Calculated properties

When ordered Mg0.5Cd0.5PbO2 (P4mm, No. 99) is calculated with SCAN (remark: doubtful: it includes the strain energy of another functional's geometry), the energy of formation is -1.5 eV per atom.
We ran DFT-PBE on a nanosheet of MoS2 (molybdenum sulfide) and found that its electron affinity is 4.3 eV.
We ran DFT (LDA) on TaTi3Se8 (tantalum titanium selenide) (P-3m1, No. 164) and found that its calculated band gap is 0.0 eV.
When Co4B3 (cobalt boride) (C2/c, No. 15) is calculated with MACE-MPA-0 (machine-learned potential) (remark: without LO-TO splitting), the top optical phonon is 722 cm⁻¹.
When the La-Mn-Au compound LaMnAu2 (P4/mmm, No. 123) ((001)-plane biaxial strain: +2%) is calculated with DFT-PBEsol, the volume is 20 Å³ per atom.
We ran PET-OMat-S (machine-learned potential) on ordered CoGe0.25Si0.75 (P21, No. 4) (remark: without LO-TO splitting) and found that its top optical phonon is 429 cm⁻¹.
We ran PET-OMat-S+D3(BJ) (machine-learned potential) on Na2HCl (R-3m, No. 166) (ε_biax = +1% in the (10-10) plane, all other strains zero) and found that its lowest optical phonon at the zone centre (negative if imaginary) is 131.7 cm⁻¹.
When AgFeF4 (Cmmm) is calculated with PBE+rVV10L+U, the largest spin moment on one atom is 4.436 μB.